AgBiGeTe3 [Imm2] by r2SCAN+rVV10 → reflectivity (450 nm) 76 %, reflectivity (550 nm) 76 %, reflectivity (633 nm) 74 %, reflectivity (650 nm) 74 %